SrPtAs (P63/mmc) was studied in DFT (LDA), where its average volume per atom equals 23 A^3/atom.